First-principles data

DFT (r2SCAN) predicts that K₃Ta₂AsS₁₁ in Cc, no. 9 has a B0 of 17 GPa.